Calculated properties

KNaGeO3 (space group Pna21), (110) surface, ending in Na over KO by r²SCAN -> outward shift δz of outer Na atoms with respect to mid-slab -0.23 Å
CoSbS (space group Pbca), (001) surface, ending in S over Co, from the bulk band edges by r²SCAN -> IP 5.35 eV
(101) MnP-type RuP surface, P termination above P and Ru by r²SCAN -> half the trace of the surface stress tensor (tensile positive) 4.5 N/m
CsCN7 (space group P212121), (111) surface, ending in half a plane of N over half a plane of N, CN (out of CN2), CsN (out of CsN2) and 2 N, from the bulk band edges by r²SCAN -> IP 6.23 eV
SrTeO3·H2O (space group P21/c) by HSE -> calculated monolayer bandgap Eg 5.55 eV
c-BN by r²SCAN -> nearest-neighbour bond length d(B–N) 1.56 Å
LiInMo3O8 (space group P3m1), fluorine-for-oxygen substitution, Wyck. 3d, x/a = 0.16, y/b = 0.84, z/c = 0.78 by r2SCAN with HSE06 band edges (remark: further charges may be stable) -> no. of unpaired electrons for defect charge +1 0.00, no. of unpaired electrons for defect charge 0 1
(110) NaCl-type SrSe surface, half a plane of SrSe termination above SrSe by r2SCAN+rVV10 -> half the trace of the surface stress tensor (tensile positive) 0.4 N/m
Cs2LiAl3F12 (space group R-3m), Mg on Li's site by r2SCAN with HSE06 band edges -> no. of unpaired electrons for defect charge +1 0.00, no. of unpaired electrons for defect charge 0 1, no. of unpaired electrons for defect charge -1 0.00
(11-20) Cd5TeSe4 surface (space group P3m1), Cd5TeSe4 termination above Cd5TeSe4 by r2SCAN+rVV10 -> outward shift δz of outer Te atoms with respect to mid-slab 0.60 Å, outward shift δz of outer Se atoms with respect to mid-slab 0.08 Å
Bi3In5S12 (space group C2/m), sulfur vacancy, Wyckoff position 4i (0.19, 0, 0.35) by r2SCAN with HSE06 band edges (remark: further charges may be stable) -> (2+/0) level relative to the valence band maximum 1.59 eV, (2+/0) level's depth below the conduction band minimum 0.49 eV
MgAgAs-type TiPtGe, germanium diffusion via vacancies, path: the easiest by r2SCAN on a learned potential's paths -> diffusion barrier along a path using only the mobile ion's own lattice sites 3.32 eV
(10-11) La3FeSiS7 surface (space group P6_3), half a plane of S termination above LaS by r²SCAN -> work function φ 4.32 eV
NaCa2Si3O8(OH) (space group P-1), Mg on Na's site by HSE -> (+/-) level relative to the valence band maximum 6.13 eV, (+/-) level's depth below the conduction band minimum 0.63 eV
L21 Co2FeGe, dilute solid solution of antimony by r²SCAN (remark: it replaces Ge; with a chemical potential of -0.39 eV for the replaced atom) -> dissolution energy from the elemental solute 0.80 eV
(110) D1a MoNi4 surface, Ni termination above Ni and Mo by r²SCAN -> outward shift δz of outer Ni atoms with respect to mid-slab -0.12 Å
Tl2PtI4Br2 (space group C2/m) by r2SCAN+rVV10 -> calculated direct band gap 0.72 eV, calculated Eg^SOC 0.66 eV
(100) AlVO4 surface (space group I-4), half a plane of O termination above O, from the bulk band edges by HSE -> electron affinity χ 4.64 eV
C20H26O16Zn2 (space group P-1), (1-10) surface, ending in HO (out of CH3O2) over H3O, from the bulk band edges by HSE -> electron affinity χ 2.51 eV
C12H10Eu2O16 (space group P-1), (1-10) surface, ending in H over half a plane of O and H by r2SCAN+rVV10 -> site-projected magnetic moment of the outermost Eu atoms 6.02 μB
(100) PtCu2Zn surface (space group P4/mmm), PtCu termination above CuZn by r²SCAN -> work function φ 5.07 eV
(021) Co6Al5Si surface (space group Cmmm), half a plane of Co termination above Al and Co by r²SCAN -> work function φ 4.32 eV
ilmenite-type CaSnO3, promethium-for-calcium substitution, in the growth environment that most promotes this defect by r2SCAN with HSE06 band edges (remark: further charges may be stable) -> formation energy for EF in the middle of the band gap -0.31 eV
La3GaO6 (space group Cmc21), interstitial Ga by r2SCAN with HSE06 band edges (remark: further charges may be stable) -> spectral width of the emission at T = 300 K (h⁺ capture, initial q = +1) 0.67 eV